{"compound": "hexagonal BN", "system": "N on the B site adjacent to O incorporated on the N sublattice, at the measured lattice, charge 0, spin 1/2, about Cs symmetry, nucleus: B with 3 N at 1.44 to 1.45 Å, 3.25 Å from the atom with the most spin", "method": "hybrid DFT (HSE06)", "remark": "in a test radical the isotropic part was over 25% off the all-electron value", "smallest-magnitude principal value of the ¹¹B hyperfine tensor [MHz]": -0.60, "intermediate-magnitude principal value of the ¹¹B hyperfine tensor [MHz]": -0.76, "largest-magnitude principal value of the ¹¹B hyperfine tensor [MHz]": 1.16, "core-polarization contribution to the ¹¹B isotropic hyperfine coupling constant [MHz]": -0.14}